When the reaction O-H* + Ru(chd)(CO)3 → O-Ru(CO)3(chd·H)* (Ru(chd)(CO)3 = tricarbonyl(1,3-cyclohexadiene)ruthenium) on methylated amorphous SiO2 (a model of SiOCH), with 2.8 Si-CH3 and 1.4 OH per nm² (1.45 nm² cell) is calculated with r2SCAN+rVV10 (remark: one patch of a glass that a learned potential made; the slab may have a lower form), the length of the new H-C bond in the product is 1.09 Å and the length of the new Ru-O bond in the product is 2.10 Å. We ran r2SCAN+rVV10 on the reaction O-H* + Ru(chd)(CO)3 → O-Ru(CO)3(chd·H)* (Ru(chd)(CO)3 = tricarbonyl(1,3-cyclohexadiene)ruthenium) on Cu2O(100) with 5.6 bridging OH per nm² (a model of copper's native oxide) (1.43 nm² cell) and found that its length of the new H-C bond in the product is 1.10 Å and its length of the new Ru-O bond in the product is 2.15 Å. When the reaction O-H* + Ru(tmm)(CO)3 → O-Ru(CO)3(tmm·H)* (Ru(tmm)(CO)3 = tricarbonyl(trimethylenemethane)ruthenium) on a-WO3 with 4.1 OH/nm² (W native oxide model) (1.46 nm² cell) is calculated with r2SCAN+rVV10 (remark: one patch of a glass that a learned potential made), the length of the new H-C bond in the product is 1.09 Å and the length of the new Ru-O bond in the product is 2.11 Å. When the reaction Mo(cht)(CO)2* + H2 → MoH(CO)2(cht·H)* on amorphous Al2O3 with 7.2 OH per nm², carrying the product of Mo(cht)(CO)3 → Mo(cht)(CO)2* + CO (1.11 nm² cell) is calculated with r2SCAN+rVV10 (remark: one patch of a glass that a learned potential made; the slab has a lower form), the length of the new H-C bond in the product is 1.24 Å and the length of the new Mo-H bond in the product is 1.71 Å. When the reaction O-H* + Ru(PhEt)(Et-chd) → O-Ru(PhEt)(Et-chd·H)* (Ru(PhEt)(Et-chd) = (1-ethyl-1,4-cyclohexadiene)(ethylbenzene)ruthenium) on hydroxylated m-ZrO2(-111) with 4.5 bridging OH/nm² (1.33 nm² cell) is calculated with r2SCAN+rVV10, the length of the new H-C bond in the product is 1.09 Å and the length of the new Ru-O bond in the product is 2.24 Å. When the reaction Si-H* + Mo(C6H6)2 → Si-Mo(C6H6)(C6H6·H)* on H-passivated Si(100)-2×1 with each dimer atom bonded to one H (1.18 nm² cell) is calculated with r2SCAN+rVV10, the length of the new H-C bond in the product is 1.09 Å and the length of the new Mo-Si bond in the product is 2.68 Å. We ran r2SCAN+rVV10 on the reaction NH2* → NH* + H* (decomposition of an adsorbed fragment; the group's H moves to a surface C atom that is bonded to its site) at two bonded surface atoms (Si-NH2 and bare C) on 4H-SiC(11-20) that is otherwise covered with H (1.07 nm² cell) and found that its H-C bond length of the newly formed bond in the product is 1.10 Å. When the reaction O-H* + Ru(chd)(CO)3 → O-Ru(CO)3(chd·H)* (Ru(chd)(CO)3 = tricarbonyl(1,3-cyclohexadiene)ruthenium) on a-Ta2O5 with an OH site density of 4.7 sites/nm² (1.27 nm² cell) is calculated with r2SCAN+rVV10 (remark: one patch of a glass that a learned potential made; other bonds change too; the slab has a lower form), the length of the new H-C bond in the product is 1.09 Å and the length of the new Ru-O bond in the product is 2.09 Å. We ran r2SCAN+rVV10 on the reaction N-H* + Ru(chd)(CO)3 → N-Ru(CO)3(chd·H)* (with further changes of bonds; Ru(chd)(CO)3 = tricarbonyl(1,3-cyclohexadiene)ruthenium) on AlN(0001), with NH2 on three in four of the top Al atoms and NH3 on the rest (1.00 nm² cell) (remark: includes a surface proton's move; other bonds change too; the polar slab has an unscreened field) and found that its length of the new H-C bond in the product is 1.09 Å and its length of the new Ru-N bond in the product is 2.31 Å.